[HSE06] C2H2O4 (P21/c): calculated E_gap = 4.98 eV
[HSE06] Th2OsBr2 (R-3m): calculated E_gap = 0.00 eV
[HSE06] α-Sn (Fd-3m, #227): calculated E_gap = 0.00 eV [experimental value: band gap = 0.0 eV (α (gray tin), zero-gap)]
[HSE06] monoclinic Rb2CuPuBr6 (C2/m, #12): calculated E_gap = 3.05 eV
[HSE06] tetragonal MnOCl3 (P42/mnm, #136): calculated E_gap = 0.64 eV
[HSE06] LiCrAs2O7 (C2): calculated E_gap = 4.76 eV
[r2SCAN] orthorhombic La3Au4Zn4 (Immm, #71): calculated E_gap = 0.00 eV
[r2SCAN+U] trigonal InVF6 (P-31c, #163): calculated E_gap = 1.85 eV